PET-OMat-S (machine-learned potential) predicts that substitutional Au on the Pt site (site 1 of 3) in rhombohedral Na3Pt10Si5 in R32 (site fraction 1/20) has a substitutional energy of 0.42 eV.
HSE06 predicts that rhombohedral Mg5Zn in R32 (remark: doubtful) has an average DOS within approximately ±0.4 eV of the Fermi level of 0.279 states/eV per atom.
HISS gives hexagonal BaAgSi(11-20) in P63/mmc (t_film = 10.9 Å) an average DOS within approximately ±0.2 eV of the Fermi level of 0.661 states/eV per atom.
MACE-MPA-0 (machine-learned potential) predicts that IrCoGe4 in P4/mmm has an elastic stiffness constant C44 of 31.64 GPa, a Voigt-Reuss-Hill Poisson ratio ν_VRH of 0.388, a polycrystalline longitudinal elastic wave velocity v_l of 4.313 km/s, a transverse elastic wave velocity in the polycrystal of 1.848 km/s and a Debye temperature from elastic constants of 245.0 K.
HSE06 predicts that Co2PtPd in P4/mmm (remark: doubtful: the cells may be in different spin or electronic states, so their differences needn't come from the stated change) has a magnetization M of 1.25 μB/atom.
PBEsol predicts that monoclinic RbTlO(110) in C2/m (t_film = 10.6 Å) has a calculated minimum direct band gap of 1.620 eV.
HSE12 predicts that trigonal MgCd3Zn2S6(10-10) in P31m (t_film = 17.9 Å) has an E_vac − E_CBM of 3.63 eV.
r²SCAN+D3(BJ) gives tetragonal CsTl2NbTe4(001) in I-42m (t_film = 18.0 Å) an E_vac − E_CBM of 3.62 eV.